Computed values

[WC] tantalum monophosphide (space group Cmcm): DOS within ~0.2 eV of E_F = 0.418 states/eV per atom, mean Fermi velocity ⟨v_F⟩ = 5.242 10⁵ m/s